Computed values

Ca2CdSe3 (space group Cc, no. 9), (33-1) surface
functional: r2SCAN+rVV10
surface formation energy: 0.54 J/m²